Calculated properties

α-cristobalite SiO2(101) with 4.9 single silanols per nm², reaction O-Zr(NEtMe)(OH)2* + H2O → O-Zr(OH)3* + HNEtMe (co-reactant's ligand exchange; following O-H* + Zr(NEtMe)4 → O-Zr(NEtMe)3* + HNEtMe and then O-Zr(NEtMe)3* + H2O → O-Zr(NEtMe)2(OH)* + HNEtMe and then O-Zr(NEtMe)2(OH)* + H2O → O-Zr(NEtMe)(OH)2* + HNEtMe; the grafted Zr is bonded to one O and one OH of the surface), 1.63 nm² cell by rev-vdW-DF2//r2SCAN+rVV10 (remark: not checked against measurements) => energy of adsorption of the unreacted species (exothermic taken as negative) -0.63 eV, energy of reaction ΔEr (reactants and products both separated) -0.52 eV, E(adsorbed products before desorption) − E(separated reactants) -1.51 eV, desorption energy of the gaseous byproduct 0.99 eV
otherwise H-terminated Ge(110), reaction GeH3Cl(g) → GeH3* + Cl* (dissociative adsorption) at two bonded surface atoms (bare Ge and bare Ge), slab model with a 1.36 nm² lateral cell by r2SCAN+rVV10 (remark: not checked against measurements) => precursor-state adsorption energy before reaction (negative = bound) -0.46 eV, E_rxn (product vs. separated reactants) -2.01 eV
(2×1)-reconstructed Si(100) surface with each dimer atom capped by a single Cl, etch step (*O)2(*SiCl)SiCl + Cl2(g) → (*O)2SiCl2 + *SiCl2 (Cl2 breaking the Si-Si dimer bond; O inserted in two of its back bonds), simulation box with 1.18 nm² in-plane area by HSE06-D3(BJ)//r2SCAN+rVV10 with a CCSD(T) cluster correction (remark: not checked against measurements) => adsorption energy of the pre-reaction complex (negative if exothermic) -0.16 eV, energy of reaction (infinitely separated reactants to product) -2.92 eV